Within r2SCAN+rVV10, AuCu3-type In3Sc (Pm-3m, No. 221) is found to have a Poisson's ratio from the Hill-averaged bulk and shear moduli of 0.320, a polycrystalline longitudinal elastic wave velocity vl of 3.799 km/s, an aggregate shear-wave velocity VS of 1.955 km/s and a Debye temperature from elastic constants of 231.1 K.